Computed values

| formula | symmetry | system | method | remark | lattice thermal conductivity κ$_{L}$ at 200 K [W m⁻¹ K⁻¹] | lattice thermal conductivity κ$_{L}$ at 400 K [W m⁻¹ K⁻¹] | lattice thermal conductivity κ$_{L}$ at 600 K [W m⁻¹ K⁻¹] |
|---|---|---|---|---|---|---|---|
| beta-Ga2O3 | C2/m | P on O's site, threefold (two tetrahedral Ga neighbors) O site, charge +1, P relaxed off the site, no free-carrier scattering, 1e20 defects/cm³, averaged over directions | PBEsol (partly with r2SCAN force constants) + T-matrix and Boltzmann transport | the same calculation in r2SCAN missed its lab check on dopants that give free carriers; the defect's scattering is probably a little low | 20.4 | 10.3 | 7.03 |
| GaAs (gallium(III) arsenide) | - | Si-for-As substitution, charge -1, no free-carrier scattering, 1e20 defects/cm³ | HSE06 (partly with r2SCAN force constants) + T-matrix and Boltzmann transport | the same calculation in r2SCAN missed its lab check on dopants that give free carriers; the defect's scattering is probably a little low | 59.4 | 29.1 | 18.9 |
| GaN (gallium(III) nitride) | - | B at an interstitial site, charge +3, no free-carrier scattering, 1e20 defects/cm³, averaged over directions | r2SCAN + T-matrix and Boltzmann transport | this method missed its lab check on dopants that give free carriers; the defect's scattering is probably a little low | 96.0 | 56.2 | 42.9 |
| 4H-silicon carbide | - | Ni-for-C substitution, 4H polytype, quasi-cubic (k) C site, charge +2, Ni relaxed off the site, like an interstitial beside a vacancy, no free-carrier scattering, 1e20 defects/cm³, averaged over directions | PBEsol (partly with r2SCAN force constants) + T-matrix and Boltzmann transport | the same calculation in r2SCAN missed its lab check on dopants that give free carriers; the defect's scattering is probably a little low; from a small supercell, whose images affect the defect strongly | 193 | 97.6 | 71.1 |
| AlAs (aluminum arsenide) | - | Cu at an interstitial site, charge +1, no free-carrier scattering, 1e20 defects/cm³ | r2SCAN + T-matrix and Boltzmann transport | this method missed its lab check on dopants that give free carriers; the defect's scattering is probably a little low | 45.0 | 27.2 | 20.1 |
| Ge (germanium) | - | substitutional C, neutral, 1e20 defects/cm³ | PBEsol (partly with r2SCAN force constants) + T-matrix and Boltzmann transport | the same calculation in r2SCAN missed its lab check; the host's gap nearly or wholly closes in this functional; sensitive to a small gap between the defect's levels | 60.7 | 30.3 | 19.8 |
| InAs (indium(III) arsenide) | - | Mg-for-In substitution, charge -1, no free-carrier scattering, 1e20 defects/cm³ | PBEsol (partly with r2SCAN force constants) + T-matrix and Boltzmann transport | the same calculation in r2SCAN missed its lab check on dopants that give free carriers; the defect's scattering is probably a little low; the change in the bonds probably reaches beyond the atoms calculated; the host's gap nearly or wholly closes in this functional | 21.9 | 10.9 | 7.00 |
| bixbyite In2O3 | Ia-3 | C on In's site, C2-symmetric In site, charge +1, C relaxed off the site, like an interstitial beside a vacancy, no free-carrier scattering, 1e20 defects/cm³ | r2SCAN + T-matrix and Boltzmann transport | this method missed its lab check on dopants that give free carriers; the defect's scattering is probably a little low; rough, as an atom is too loosely held to be harmonic | 12.9 | 7.13 | 5.18 |
| C (carbon) | Fd$\bar{3}$m, #227 | substitutional La, charge -1, no free-carrier scattering, 1e20 defects/cm³ | r2SCAN + T-matrix and Boltzmann transport | this method missed its lab check on dopants that give free carriers | 455 | 359 | 334 |
| AlN (aluminum nitride) | - | Fe-for-Al substitution, neutral, 5 unpaired electrons, 1e20 defects/cm³, averaged over directions | HSE06 (partly with r2SCAN force constants) + T-matrix and Boltzmann transport | the same calculation in r2SCAN missed its lab check; leaves out scattering by the defect's spin or reorientation | 322 | 147 | 98.1 |
| diamond cubic Si | Fd-3m | F on Si's site, neutral, 1 unpaired electron, F relaxed off the site, like an interstitial beside a vacancy, 1e20 defects/cm³ | PBEsol (partly with r2SCAN force constants) + T-matrix and Boltzmann transport | the same calculation in r2SCAN missed its lab check; leaves out scattering by the defect's spin or reorientation; rough, as its spin state depends on the k-points; rough, as an atom is too loosely held to be harmonic | 48.4 | 30.3 | 22.8 |
| InP (indium(III) phosphide) | - | Si-for-In substitution, charge +1, no free-carrier scattering, 1e20 defects/cm³ | HSE06 (partly with r2SCAN force constants) + T-matrix and Boltzmann transport | the same calculation in r2SCAN missed its lab check on dopants that give free carriers; the defect's scattering is probably a little low | 46.7 | 26.5 | 18.2 |
| ZnInGaO$_{4}$ (indium gallium zinc oxide) | R3m, #160 | Fe-for-In substitution, ordered model, charge +2, 3 unpaired electrons, no free-carrier scattering, 1e20 defects/cm³, averaged over directions | HSE06 (partly with r2SCAN force constants) + T-matrix and Boltzmann transport | the same calculation in r2SCAN missed its lab check on dopants that give free carriers; the defect's scattering is probably a little low; leaves out scattering by the defect's spin or reorientation; the change in the bonds probably reaches beyond the atoms calculated; the real, disordered material conducts heat much less well | 33.2 | 15.2 | 9.97 |
| cubic aluminium phosphide | - | B-for-P substitution, charge -2, no free-carrier scattering, 1e20 defects/cm³ | r2SCAN + T-matrix and Boltzmann transport | this method missed its lab check on dopants that give free carriers; the defect's scattering is probably a little low | 132 | 59.9 | 38.5 |
| zinc-blende Ge$_{0.5}$Si$_{0.5}$ | - | Hf-for-Ge substitution, ordered model, neutral, Hf relaxed off the site, 1e20 defects/cm³ | HSE06 (partly with r2SCAN force constants) + T-matrix and Boltzmann transport | the same calculation in r2SCAN missed its lab check; from a small supercell, whose images affect the defect strongly; the real, disordered material conducts heat much less well | 40.0 | 25.0 | 19.7 |
| monoclinic HfO2 | P21/c | interstitial Fe, charge +3, 3 unpaired electrons, no free-carrier scattering, 1e20 defects/cm³, averaged over directions | HSE06 (partly with r2SCAN force constants) + T-matrix and Boltzmann transport | the same calculation in r2SCAN missed its lab check on dopants that give free carriers; the defect's scattering is probably a little low; leaves out scattering by the defect's spin or reorientation; the host's anharmonic force constants fit less well than usual | 14.9 | 8.01 | 5.68 |
| c-boron phosphide | - | F-for-P substitution, charge +1, 1 unpaired electron, F relaxed off the site, no free-carrier scattering, 1e20 defects/cm³ | r2SCAN + T-matrix and Boltzmann transport | this method missed its lab check on dopants that give free carriers; leaves out scattering by the defect's spin or reorientation | 203 | 103 | 76.4 |
| MgO (magnesia) | - | Ce-for-Mg substitution, charge +2, no free-carrier scattering, 1e20 defects/cm³ | r2SCAN + T-matrix and Boltzmann transport | this method missed its lab check on dopants that give free carriers; the defect's scattering is probably a little low | 47.3 | 27.2 | 18.8 |